Computed values

Crystal & Space group & Case & Functional & Remark & Effective mass of electrons [m_e] \\
\hline
C16H4Cl4N4 & P-1 & - & rVV10 & - & 4.11 \\
ordered CdS0.5Te0.5 & I-42d & - & GLLB-SC & - & 0.11 \\
β-stannous selenide & Cmcm & (001) biaxial strain, ε = -3% & r2SCAN+rVV10 & doubtful: the gap is so narrow that the bands may be inverted & 0.17 \\
C26H18N4Ni & Cmc2_1 & 1.5 GPa & rVV10 & doubtful: the cell isn't fully relaxed & 2.23 \\